DFT results

Compound & Space group & Theory & Plasma frequency [eV] & Rms Fermi velocity [×10⁵ m/s] & Resistivity times mean free path [×10⁻¹⁶ Ω m²] & Lowest plasma frequency [eV] & Highest plasma frequency [eV] & Resistivity times mean free path along best axis [×10⁻¹⁶ Ω m²] \\
\hline
KAu$_5$ & No. 191 & r²SCAN & 5.60 & 10.7 & 17.4 & 4.98 & 6.67 & 12.7 \\